amorphous As15Sb6S62Se17
functional: r2SCAN with HSE06's shift
remark: a learned potential made the glass; this method failed a lab check: Tauc gap, between like materials
theoretical Tauc gap: 1.794 eV

amorphous Si68Ca25Zr7 oxynitride with 5% N
functional: r2SCAN+rVV10
remark: a learned potential made the glass; this method failed its lab check; its conductivities tend to be low
Allen-Feldman thermal conductivity (100 K): 0.423 W/(m K)
Allen-Feldman thermal conductivity (150 K): 0.573 W/(m K)
Allen-Feldman thermal conductivity (200 K): 0.673 W/(m K)
Allen-Feldman thermal conductivity (250 K): 0.743 W/(m K)
Allen-Feldman thermal conductivity (400 K): 0.866 W/(m K)
Allen-Feldman thermal conductivity (500 K): 0.911 W/(m K)

glassy Al$_{50}$N$_{50}$, H interstitial, site average
functional: HSE06
remark: this method failed its lab check in oxides; a learned potential made the glass; the carrier often lies away from the defect
transition level above valence band (+1/0): 2.91 eV
transition level below conduction band (+1/0): 0.61 eV
transition level above valence band (0/-1): 2.41 eV
transition level below conduction band (0/-1): 1.11 eV

glassy 76.1ZrO$_2$·8.7La$_2$O$_3$·15.2SiO$_2$
functional: r2SCAN+rVV10
remark: a learned potential made the glass; this method failed its lab check; its conductivities tend to be low
Allen-Feldman thermal conductivity (600 K): 1.02 W/(m K)